Calculated properties

Task: estimate the rev-vdW-DF2 result for the surface reaction CH3OH(ad) → CH2OH(ad) + H(ad) on ethylbenzene-modified Mo(110) (1.7 molecules nm⁻²) (1.75 nm² cell, PhEt: ethylbenzene) (remark: this method missed its lab check on clean surfaces' barriers; the search may have missed a lower arrangement of the layer; the clean surface's cell may differ in width).
Answer: ΔETS relative to the clean surface (gas-phase reference for both) 0.15 eV

Q: What does r²SCAN give for an O atom (bonded to 2 In, 1 Ga and 1 Zn; 3.33 Å from the defect) at an O vacancy holding two H (charge 0; as two H on metals; the missing O was bonded to 1 In, 1 Ga and 1 Zn; nearest metals Ga at 1.9 Å, Zn at 2.3 Å, In at 2.5 Å, Ga at 2.8 Å and Ga at 3.1 Å) in amorphous InGaZnO4 (remark: not checked against measurements; a learned potential made the glass; includes a lasting rearrangement of the glass; with the core hole its sign may differ)?
A: The initial-state contribution to the O 1s binding energy shift from the average over O atoms in the defect-free film is 0.05 eV and the O 1s BE shift (initial state only, same atom, defective minus pristine) is 0.00 eV.

Q: What does r²SCAN give for C-segregated Ru(0001)/α-quartz SiO2(0001) coincidence interface, O-terminated (substituting for Ru 1.5 Å from the interface plane, one solute atom per 0.82 nm², matched at 13:4 surface cells, rotated by 13.9°, SiO2 strained by -0.9% and -0.9%) (remark: not checked against measurements; an idealized interface, with no sites tried inside the SiO2; the solute relaxes over 1 Å off that site)?
A: The solute trapping energy relative to an interstitial site in bulk Ru, negative if trapped is -0.89 eV.

Task: estimate the scalar-relativistic MP2 result for an isolated neutral H–B atom pair (lowest electronic state found, relative to the separate atoms) (remark: not checked against measurements).
Answer: pair potential V(r) at r = 0.25 Å 112.6 eV, pair potential V(r) at r = 0.3 Å 80.65 eV, pair potential V(r) at r = 0.35 Å 58.71 eV, pair potential V(r) at r = 0.4 Å 42.95 eV, pair potential V(r) at r = 0.45 Å 31.34 eV and pair potential V(r) at r = 0.5 Å 22.66 eV

Task: estimate the harmonic transition-state theory on rev-vdW-DF2 result for SiH2N(C(CH3)(NCH3))(CH3)* → Me-amd* + SiH2* on the Ir(111) surface (Me-amd: N,N'-dimethylacetamidinate) (remark: this method missed its lab check on barriers).
Answer: log10 kf(200 °C) in s⁻¹ 3.7, log10 kf(300 °C) in s⁻¹ 5.4, log10 kf(400 °C) in s⁻¹ 6.6 and log10 of the reverse rate coefficient in s⁻¹ per surface site at 300 °C, for unit coverages of the reacting species 1.7

Task: estimate the PBEsol ΔSCF on r2SCAN+rVV10 geometries result for a C atom (in C3H8ClOSi; bonded to 2 H and 2 C) of the adsorbed product of the step O-Si(nPr)Cl2* + H2O → O-Si(nPr)Cl(OH)* + HCl (earlier: Si(nPr)Cl3 binds at O-H and loses Cl as HCl) on SiO2 (amorphous, 4.1 surface OH per nm²) (coverage 0.69 per nm²) (remark: its lab check passed, but had no case like this; one small patch, and a learned potential made the glass; the surface is metastable, as it has a lower form; the product may have lower forms).
Answer: C 1s binding energy (referenced to the vacuum level of the adsorbate-free surface, calibrated to one measured line) 290.36 eV

Q: What does rev-vdW-DF2 give for OH* → H* + O* on Si-terminated TaSi2(10-12)?
A: The length of the breaking O-H bond in the transition state is 1.40 Å, the magnitude of the imaginary frequency at the transition state in the rigid-slab approximation is 1384 1/cm, the q_ads(TS), net Bader charge is -1.27 e and the zero-point vibrational energy correction to the forward reaction barrier is -0.20 eV.

Task: estimate the r2SCAN on r2SCAN+rVV10 geometries result for V_O at the 180° (100) domain wall in orthorhombic Pca2_1 ZrO2 (with the tetragonal pattern reversed and the polar layers in register, charge +2, defect at (0.25, 0.25, 0.25) of the non-polar parent's cell, 4-fold O site, one defect per 51 Å² of wall, wall moving with oxygen crossing the cation plane) (remark: not checked against measurements).
Answer: barrier to domain-wall motion in the defect-free reference, same wall area 0.071 eV

Task: estimate the CCSD(T)//ωB97X-D3(BJ) result for the dipolar dissociation (DD) channel e⁻ + NbOF → O⁻ + [NbF]⁺ + e⁻ (gas phase) (remark: not checked against measurements; some of this molecule's thresholds have a large triples correction).
Answer: thermodynamic threshold energy at 0 K 13.62 eV

Q: What does r2SCAN+rVV10 give for Mg-Zr co-doped wurtzite Al0.75Sc0.25N with 8.33% Mg and 8.33% Zr on the cation sites (stress-free, one quasi-random Al28Sc12Zr4Mg4N48 cell) (remark: the same calculation in HSE06 missed its lab check)?
A: The calculated energy gap (counting any defect levels) is 2.61 eV.

Task: estimate the HSE06 on r2SCAN geometries result for an O atom (bonded to 3 In; to 4 In without the defect; 3.74 Å from the defect) at interstitial H (charge +1; as a hydroxyl; nearest metals In at 2.6 Å, In at 2.6 Å, Ga at 2.7 Å, In at 3.1 Å and Zn at 3.2 Å) in a-In–Ga–Zn–O with cation ratio In:Ga:Zn = 10:1:1 (remark: such values missed their lab check; a learned potential made the glass; the sign means little, as η is near 1).
Answer: ¹⁷O C_Q 4.80 MHz

Q: What does ωB97X-D3(BJ) give for the gas-phase ligand exchange AlCl3 + SiH2I2 → AlCl2I + SiH2ClI?
A: The length of the newly formed Si–Cl bond in the second product is 2.04 Å, the MBO of the newly formed Si–Cl bond in product 2 is 1.18 and the Si Hirshfeld charge (product 2) is 0.30 e.

Task: estimate the rev-vdW-DF2//r2SCAN+rVV10 result for SiF4 adsorbed on a free monolayer of WSe2 (coverage 0.66 per nm², intact) (remark: not checked against measurements).
Answer: binding energy to the surface (negative if bound) -0.19 eV

Task: estimate the r²SCAN result for a carbon–carbon defect pair (C_Si–C_Si) in beta-Si3N4 in P63/m (charge -4, C1 but nearly Cs symmetry) (remark: the structure may be metastable in r2SCAN; further local modes may be missing).
Answer: shortest C–N bond length at the defect 1.189 Å, bond length r(C–C) in the defect center 1.306 Å and net spin magnetic moment 0 μB

Task: estimate the transition-state theory on r2SCAN+rVV10 result for the reaction Ru(C6H6)(chd) → C12H13Ru* + H* (by C-H scission; Ru(C6H6)(chd) = (benzene)(1,3-cyclohexadiene)ruthenium) at a full inhibitor layer of (dimethylamino)trimethylsilane (bound by SiMe3(NMe2) → SiC5H14N* + ½ H2; 1.9 per nm²) on bare Ru(0001) (1.57 nm² cell, gas at 10 Pa) (remark: not checked against measurements; assumes that the H is carried off; the inhibitors move aside, over an unknown barrier; with estimated vibrations).
Answer: lg(r_net / s⁻¹) per site, competing pathways excluded, T = 150 °C 4.2, lg(r_net / s⁻¹) per site, competing pathways excluded, T = 250 °C 4.1 and lg(r_net / s⁻¹) per site, competing pathways excluded, T = 350 °C 3.8

Task: estimate the PBE0-D3(BJ)//ωB97X-D3(BJ) result for the gas-phase dissociative electron attachment e⁻ + GeH3(tBu) → GeH3 + tBu⁻ (remark: not checked against measurements).
Answer: thermodynamic threshold energy at 0 K 3.03 eV

Q: What does r2SCAN-D4//ωB97X-D3(BJ) give for the gas-phase dissociative electron attachment e⁻ + CoCp(PH3) → Co(PH3) + Cp⁻ (remark: not checked against measurements; a ground state's spin is unsure)?
A: The thermodynamic threshold energy at 0 K is 2.25 eV.

Task: estimate the B3LYP-D4/C-PCM result for the intermediate in the aqueous cleavage of the B-O bond of BF2-OSi(OH)3 (a cluster model of borosilicate glass) by HF (3 further explicit waters, etchant at 1 mol/L, associative path; at this point: adduct).
Answer: internuclear distance of the scissile B–O bond to the leaving group 1.434 Å

Q: What does rev-vdW-DF2 give for the surface reaction NH3(ads) + Cl(ads) → NH2(ads) + HCl(ads) on Rh(111) (remark: not checked against measurements)?
A: The ΔE of reaction with adsorbates at infinite separation is 1.65 eV.

Task: estimate the PBEsol on HSE06 geometries result for phosphorus substituting for oxygen (P_O) in baddeleyite-type HfO2 (charge +2, spin 1/2, on the O site with 3 Hf at a mean 2.08 Å, about C1 symmetry, nucleus: P with 1 O at 1.69 Å and 3 Hf at 2.50 to 2.82 Å, part of the defect and with the most spin) (remark: this charge is never the stable one; the isotropic part lacks core polarization; in a test radical the isotropic part was over 25% off the all-electron value).
Answer: isotropic hfcc a(³¹P) 246 MHz and axial hyperfine parameter b of phosphorus-31 (with A∥ = a + 2b) 206 MHz

Q: What does rev-vdW-DF2 give for monoclinic Pd5B2 (palladium boride) in C2/c?
A: The closest B-Pd contact is 2.130 Å and the shortest Pd-Pd interatomic distance is 2.714 Å.

Q: What does scalar-relativistic r2SCAN give for an isolated neutral H–Mn atom pair (lowest electronic state found, spin-unrestricted)?
A: The net number of unpaired spins at a separation of 0.05 Å is 4, the net number of unpaired spins at a separation of 0.07 Å is 4, the net number of unpaired spins at a separation of 0.1 Å is 4, the net number of unpaired spins at a separation of 0.125 Å is 4, the net number of unpaired spins at a separation of 0.15 Å is 4 and the net number of unpaired spins at a separation of 0.2 Å is 4.

Q: What does LDA give for monoclinic (P21/c) ZrO2 with S on 3.12% of the anion sites (stress-free, Zr32O62S2 cell)?
A: The ⟨ε^S⟩, static relative permittivity is 20.8, the minimum principal value of the static relative permittivity tensor at fixed strain is 17.0, the intermediate principal component of the static permittivity tensor (clamped) is 21.5 and the maximum principal value of the clamped static dielectric tensor (constant strain) is 23.8.

Task: estimate the CCSD(T)//ωB97X-D3(BJ) result for dissociative electron attachment to gas-phase GaH3 yielding GaH2⁻ + H (remark: not checked against measurements).
Answer: thermodynamic threshold energy at 0 K 2.25 eV